Relaxed structures from a DFT study of these cases:
- cleavage on the (110) plane of CdSe (F-43m)
- the (110) surface of CdSe (F-43m); cut between atomic planes 2.17 Å apart, with Cd and Se outermost on both sides

They can include metastable forms, forms that only their symmetry keeps from distorting, and reference structures, such as a clean host or a free molecule. Many lattices were held, and may come from another functional. Learned potentials proposed many of the starting structures, and made any amorphous part.

A slab (9 Cd and 9 Se atoms), relaxed in r2SCAN with the first 6 atoms held:
18
Lattice="4.3345 0 0 0 6.1299 0 0 0 29.8" pbc="T T F"
Cd 2.167 3.065 12.752
Se 0 4.597 12.752
Cd 0 0 14.919
Se 2.167 1.532 14.919
Cd 2.167 3.065 17.086
Se 0 4.597 17.086
Se 2.173 1.673 6.071
Cd 0.007 0.455 6.775
Cd 2.163 3.063 8.302
Se 4.331 4.603 8.46
Se 2.158 1.572 10.55
Cd 4.324 0.031 10.624
Cd 4.331 0.03 19.216
Se 2.165 1.571 19.288
Se 0.007 4.603 21.38
Cd 2.173 3.063 21.535
Cd 0.015 0.456 23.064
Se 2.181 1.674 23.767
